Simulation summary

1. α-cristobalite SiO2(101) with 4.9 single silanols per nm², band of the O-H stretch of OH bonded to Hf (the 3rd highest in wavenumber of 3 such; one mode per cell) at the reacting site before the step Hf-O-H* + ZrCl4 → Hf-O-ZrCl3* + HCl (earlier: HfCl4 binds at O-H and loses Cl as HCl, then H2O replaces the grafted group's Cl with OH, releasing HCl (three times)), 1.6 nm² cell: PBEsol (remark: not checked against measurements; rough, from few k-points) IIR per cell (in-plane, x + y) 51 km/mol
2. otherwise H-covered Si(001)-2×1, band of the Ge-Si stretch of SiH3 bonded to Ge (mixed with the motion of the slab's own bonds; one mode per cell) at the reacting site after the step Si2H6(g) → SiH3* + SiH3* (at the two atoms of one dimer (bare Si and bare Ge)), 2.4 nm² cell: PBEsol (remark: not checked against measurements; the product may have lower forms) surface-normal component of the infrared intensity per cell 0.0 km/mol